Computed values

Formula & Symmetry & System & Functional & Result \\
\hline
B11 TiCu & - & (001) slab, slab: large & r2SCAN & E$_{ads}$ of H$_2$O (r2SCAN) -0.43 eV; E$_{ads}$ of NH$_3$ (r2SCAN) -0.66 eV; E$_{ads}$(H$_2$O) − E$_{ads}$(NH$_3$) (r2SCAN) 0.23 eV \\
Ga37As34 & P3 & (10-10) surface & r²SCAN+rVV10 & surface energy σ 0.79 J/m^2 \\